formula & system & theory & remark & result \\
\hline
clean Ru(0001) surface & reaction [C2H5O]* + Ru(PhEt)(Et-chd) → [C2H5O]Ru(PhEt)* + Et-chd (Ru(PhEt)(Et-chd) = (1-ethyl-1,4-cyclohexadiene)(ethylbenzene)ruthenium) at a full inhibitor layer of ethanol (bound by EtOH → C2H5O* + ½ H2; 5.7 per nm²), 1.57 nm² slab cell, gas phase at 10 Pa & transition-state theory on optB88-vdW//r2SCAN+rVV10 & not checked against measurements; from a constrained structure, not a true saddle; the products lie above the transition state; with estimated vibrations & Arrhenius parameter E$_a$ for the rate constant from the adsorbed state at 250 °C 2.15 eV; log10 of the first-order rate constant for reaction of the adsorbed species, in s⁻¹, at 250 °C -5.7; log10 of the reactive sticking probability at 250 °C -27.8 \\
a-Si$_3$N$_4$ slab terminated by NH$_2$ (4.3 nm⁻²) and NH (4.3 nm⁻²) & reaction N-H* + LaCp3 → N-La(C5H5)2* + CpH (LaCp3 = tris(cyclopentadienyl)lanthanum), 1.16 nm² slab cell, gas phase at 10 Pa & transition-state theory on HSE06-D3(BJ)//r2SCAN+rVV10 & r2SCAN+rVV10 missed its lab check on sticking probabilities; crowded by its periodic images; its edge-sharing tetrahedra may be unusually reactive; one patch of a glass that a learned potential made; the slab has a lower form & Arrhenius parameter E$_a$ for the rate constant from the adsorbed state at 250 °C 0.86 eV; log10 of the first-order rate constant for reaction of the adsorbed species, in s⁻¹, at 250 °C 5.0; lg(k$_{rev}$/s⁻¹), T = 250 °C 9.8; log10 of the reactive sticking probability at 250 °C 0.0 \\
a-Al$_2$O$_3$ slab with 7.2 surface OH per nm² & reaction WF6 → WF5* + F* at a full inhibitor layer of bis(dimethylamino)dimethylsilane (bound by SiMe2(NMe2)2 + H* → SiC4H12N* + C2H7N; 1.8 per nm²), 1.11 nm² slab cell, gas phase at 10 Pa & transition-state theory on rev-vdW-DF2//r2SCAN+rVV10 & not checked against measurements; from a constrained structure, not a true saddle; one patch of a glass that a learned potential made; other bonds change too; the slab has a lower form; the top may be a constrained point on the way into the layer; with estimated vibrations & Arrhenius parameter E$_a$ for the rate constant from the adsorbed state at 400 °C 0.34 eV; log10 of the first-order rate constant for reaction of the adsorbed species, in s⁻¹, at 400 °C 9.3; log10 of the reactive sticking probability at 400 °C -5.0 \\
a-SiO$_2$ slab with 4.1 surface OH per nm² & reaction O-H* + AlMe3 → O-AlMe2* + CH4 (AlMe3 = trimethylaluminium) at a full inhibitor layer of (dimethylamino)trimethylsilane (bound by SiMe3(NMe2) + H* → SiC3H9* + C2H7N; 2.8 per nm²), 1.45 nm² slab cell, gas phase at 10 Pa & transition-state theory on HSE06-D3(BJ)//r2SCAN+rVV10 & not checked against measurements; one patch of a glass that a learned potential made; the slab has a lower form; with estimated vibrations & Arrhenius parameter E$_a$ for the rate constant from the adsorbed state at 250 °C 1.14 eV; log10 of the first-order rate constant for reaction of the adsorbed species, in s⁻¹, at 250 °C -2.7; lg(k$_{rev}$/s⁻¹), T = 250 °C -11.3; log10 of the reactive sticking probability at 250 °C -13.7 \\
bare TiN(100) & reaction MeSH → SMe* + H* (by S-H scission, on the surface's metal atoms; MeSH = methanethiol), 1.16 nm² cell, gas at 10 Pa & transition-state theory on rev-vdW-DF2//r2SCAN+rVV10 & this method missed its lab check on sticking probabilities; a structure isn't fully relaxed & Arrhenius parameter E$_a$ for the rate constant from the adsorbed state at 250 °C 0.51 eV; log10 of the first-order rate constant for reaction of the adsorbed species, in s⁻¹, at 250 °C 7.6; lg(k$_{rev}$/s⁻¹), T = 250 °C 5.8; log10 of the reactive sticking probability at 250 °C -2.6 \\
clean W(110) surface & reaction HfCp(NMe2)3 → C11H22HfN3* + H* (by C-H scission; HfCp(NMe2)3 = (cyclopentadienyl)tris(dimethylamido)hafnium) at a full inhibitor layer of 3-hexyne (bound by hexyne → C6H9* + ½ H2; 3.4 per nm²), 1.48 nm² slab cell, gas phase at 10 Pa & transition-state theory on r2SCAN+rVV10 & not checked against measurements; with estimated vibrations & Arrhenius parameter E$_a$ for the rate constant from the adsorbed state at 250 °C 2.46 eV; log10 of the attempt frequency for reaction from the adsorbed state in s⁻¹ at 250 °C 8.2; log10 of the first-order rate constant for reaction of the adsorbed species, in s⁻¹, at 250 °C -15.5; log10 of the reactive sticking probability at 250 °C -27.7 \\